DFT results

compound  space group  method  magnetic moment [μB/atom]
La3PbO  Pm-3m, no. 221  PBEsol  0.00